DFT results

We ran TASK on a V_O–2H complex near the interface of SiO2 on the polar GaN faces (2.5 Å into the amorphous SiO2 from interface 1, the Ga face, (0001), of GaN against SiO2) (remark: one site in one model; shallow levels aren't counted; the passivant doesn't stay bonded at the defect; the defect moves or rebonds away from this site) and found that its charge state with minimum formation energy at the GaN VBM is 4 e and its q (EF at GaN CBM) is 0.00 e.